crystal	space group	theory	remark	heat of formation [eV atom⁻¹]
Ba2Sr2As2O	#139	vdW-DF-cx	doubtful: it includes the strain energy of another functional's geometry	-1.9
BiCrO3	#167	r²SCAN	not the ground state	-1.8
CdHg3SSeTe2	#8	HSE	-	-0.4
GaAl2NP2	#156	vdW-DF-C09	doubtful: it includes the strain energy of another functional's geometry	-0.5